aqueous-phase [Mn(NH3)6]2+, spin-5/2 octahedral complex by B3LYP-D4/C-PCM with 12 explicit outer waters → average Mn–NH3 bond length 2.300 angstrom, hydrogen-bond number NHB (donor: solute, acceptor: outer waters) 5, no. of H-bonds accepted from outer H₂O 0.00